Task: estimate the r2SCAN+rVV10 result for cubic Al(111) on top of hexagonal K3P(0001).
Answer: minimum interfacial distance 3.53 Å and interface dipole potential 2.02 eV

Task: estimate the r2SCAN with HSE06 band edges result for ErAu on SiGe(001) (remark: this method failed its lab check; 4f levels left out).
Answer: n-type barrier height 0.36 eV and p-type barrier height 0.67 eV

Task: estimate the r2SCAN+rVV10 result for hexagonal V2AlC(0001) on top of TiO2(101) [I4_1/amd] (remark: this method failed a lab check: work of separation).
Answer: ideal work of separation (W_sep) 2.54 J/m²

Task: estimate the r2SCAN result for the BGaO3/GaN interface (remark: a learned potential made the glass).
Answer: mass density of the insulator 3.214 g/cm^3 and optical dielectric constant of the insulator 2.540

Task: estimate the r2SCAN result for TiN on AlN(10-10).
Answer: areal energy density of the interface 2.04 J/m²

Q: What does r2SCAN give for a Be contact to ZnO(10-10)?
A: The areal energy density of the interface is -1.91 J/m².

Q: What does r2SCAN+rVV10 with HSE06 band edges give for rhombohedral PdCoO2(01-12) deposited on hexagonal GaN(0001)A (remark: this method failed a lab check: a barrier's change between two metals on one substrate)?
A: The n-type barrier height is 1.18 eV and the p-type barrier height is 2.02 eV.

Task: estimate the r2SCAN+rVV10 with HSE06 band edges result for the tetragonal CdSnP2(110)/tetragonal CuGaTe2(110) interface (remark: not checked against measurements).
Answer: ΔEv (CdSnP2 relative to CuGaTe2) -0.54 eV and ΔEc (CdSnP2 relative to CuGaTe2) -0.54 eV

Task: estimate the r2SCAN with HSE06 band edges result for a TaPt3 contact to InAlAs2(110) (remark: this method failed its lab check).
Answer: n-type barrier height 0.63 eV and p-type barrier height 0.73 eV

Q: What does r2SCAN+rVV10 give for hexagonal Cr2AlC(0001) on top of monoclinic In2Si2O7(110)?
A: The minimum interfacial distance is 1.98 Å and the interface dipole potential is 0.29 eV.

Q: What does r2SCAN with HSE06's opening give for SiO2(amorphous)/HfO2(largely crystalline) with a layer of 75% Sc–25% C mixed oxide (remark: a learned potential made the glass)?
A: The calculated electronic band gap of the slab model is 4.902 eV.

Task: estimate the r2SCAN+rVV10 result for tetragonal FePt(001) on top of monoclinic As2Te3(201) (remark: this method failed a lab check: work of separation).
Answer: ideal work of separation (W_sep) 2.53 J/m²